First-principles data

* Ba2ZnO2Cl2 (C2/m): EV93 theoretical widest band gap in the vicinity of the Fermi level 4.570 eV, theoretical electronic gap between occupied and empty levels 4.570 eV
* Cd2Zn5S6Te (R3m): r2SCAN+D3(BJ) theoretical widest band gap in the vicinity of the Fermi level 0.571 eV, theoretical electronic gap between occupied and empty levels 0.571 eV
* Sb2SSeTe, free-standing 2D crystal: HSE06 (remark: doubtful: the cell's symmetry or starting geometry may have kept it from a lower structure) theoretical widest band gap in the vicinity of the Fermi level 0.958 eV, theoretical electronic gap between occupied and empty levels 0.958 eV
* Mg12PSe11 (R3m): HSE06 theoretical widest band gap in the vicinity of the Fermi level 2.534 eV, theoretical electronic gap between occupied and empty levels 0.000 eV, largest local magnetic moment (spin contribution) 0.324 μ_B
* InGa2P2As (P3m1), neutral gallium vacancy (V_Ga) (site 3 of 4), 36-atom simulation cell: TASK theoretical widest band gap in the vicinity of the Fermi level 0.943 eV, theoretical electronic gap between occupied and empty levels 0.000 eV
* Y2ScIn3Se6 (C2/m), lead substituting for indium (Pb_In) (site 2 of 2), sublattice concentration 1/12: r²SCAN theoretical widest band gap in the vicinity of the Fermi level 0.505 eV, theoretical electronic gap between occupied and empty levels 0.000 eV
* Ba2LaNbO6 (R-3): HSE06 theoretical widest band gap in the vicinity of the Fermi level 4.686 eV, theoretical electronic gap between occupied and empty levels 4.686 eV
* K2AcLaS4 (P2/m), Ba substituting for La, 1 in 4: DD-PBE0 (remark: doubtful: the run may have ended in a false, metastable or unconverged electronic or spin state) theoretical widest band gap in the vicinity of the Fermi level 3.654 eV, theoretical electronic gap between occupied and empty levels 0.000 eV, largest local magnetic moment (spin contribution) 0.117 μ_B
* Sc2BiSbTe6 (P1), arsenic substituting for tellurium (As_Te) (site 4 of 6), sublattice concentration 1/18: HSE06+D3(BJ) (remark: doubtful) theoretical widest band gap in the vicinity of the Fermi level 0.487 eV
* NaBaBO3 (C2/m), S substituting for O (site 1 of 2), 1 in 24: HSE06 theoretical widest band gap in the vicinity of the Fermi level 5.027 eV, theoretical electronic gap between occupied and empty levels 5.027 eV
* hafnium(IV) nitride (C2/m): TPSSh theoretical widest band gap in the vicinity of the Fermi level 1.648 eV, theoretical electronic gap between occupied and empty levels 1.648 eV; vs experiment: Hf3N4 (cubic (c-Hf3N4), I-43d): band gap 1.8 eV
* Sn3GeSi8 (P3m1), C substituting for Si (site 6 of 8), 1 in 24: HSE06 (remark: doubtful: the run may have ended in a false, metastable or unconverged electronic or spin state) theoretical widest band gap in the vicinity of the Fermi level 0.230 eV, theoretical electronic gap between occupied and empty levels 0.230 eV
* rock-salt aluminum nitride, selenium substituting for aluminum (Se_Al), sublattice concentration 1/27: HSE06 theoretical widest band gap in the vicinity of the Fermi level 3.426 eV, theoretical electronic gap between occupied and empty levels 0.000 eV, net spin magnetization integrated over the cell 1 μ_B, largest local magnetic moment (spin contribution) 0.426 μ_B; vs experiment: undoped AlN (wurtzite, P63mc): band gap 6.23 eV (direct)
* In7GaP5As3 (P3m1), neutral indium vacancy (V_In) (site 1 of 7), 48-atom simulation cell: EV93 theoretical widest band gap in the vicinity of the Fermi level 0.245 eV, theoretical electronic gap between occupied and empty levels 0.000 eV
* cubic yttrium(III) oxide, ruthenium substituting for yttrium (Ru_Y) (site 1 of 2), sublattice concentration 1/16: HSE06 (remark: doubtful) theoretical widest band gap in the vicinity of the Fermi level 2.477 eV; vs experiment: undoped Y2O3 (Ia-3): band gap 5.5 eV
* Cu2ZnSnSSe3 (P1): MS1 theoretical widest band gap in the vicinity of the Fermi level 0.326 eV, theoretical electronic gap between occupied and empty levels 0.099 eV; vs experiment: Cu2ZnSn(S0.25Se0.75)4 (alloy, kesterite, I-4): optical gap 1.1 eV (film, solar cell absorber, S/(S+Se) ratio by EDS, external quantum efficiency)
* kesterite BeCu2SnSe4, lead substituting for tin (Pb_Sn), sublattice concentration 1/4: revPBE0 (remark: doubtful) theoretical widest band gap in the vicinity of the Fermi level 1.200 eV
* ZrS3 (P21/m), Pb substituting for Zr, 1 in 8: HSE06+D3(BJ) (remark: doubtful) theoretical widest band gap in the vicinity of the Fermi level 0.853 eV; vs experiment: undoped ZrS3 (monoclinic, P21/m): optical gap 2.17 eV (single crystal, optical transmission)
* Ga6AlN7 (R3m), germanium substituting for gallium (Ge_Ga) (site 5 of 6), doped with 5.56% germanium: HSE06 theoretical widest band gap in the vicinity of the Fermi level 2.568 eV, theoretical electronic gap between occupied and empty levels 0.000 eV
* HgAl2S4 (I-4), neutral antisite mercury on the sulfur sublattice (Hg_S), 35-atom simulation cell: HSE12s theoretical widest band gap in the vicinity of the Fermi level 1.813 eV, theoretical electronic gap between occupied and empty levels 0.727 eV, net spin magnetization integrated over the cell 2 μ_B, largest local magnetic moment (spin contribution) 0.193 μ_B
* MnCd7As16 (C2), middle pair: HSE06 (remark: doubtful) theoretical widest band gap in the vicinity of the Fermi level 0.932 eV, theoretical electronic gap between occupied and empty levels 0.932 eV
* LaY11Ta4O28 (C2/m): HSE06 theoretical widest band gap in the vicinity of the Fermi level 5.241 eV, theoretical electronic gap between occupied and empty levels 5.241 eV
* Sr4Zn3SF13 (Pm), near pair: r2SCAN+rVV10 theoretical widest band gap in the vicinity of the Fermi level 1.969 eV, theoretical electronic gap between occupied and empty levels 1.969 eV
* InAl5As6 (R3), neutral antisite indium on the aluminum sublattice (In_Al) (site 3 of 3), 24-atom simulation cell: TPSSh theoretical widest band gap in the vicinity of the Fermi level 2.090 eV, theoretical electronic gap between occupied and empty levels 2.090 eV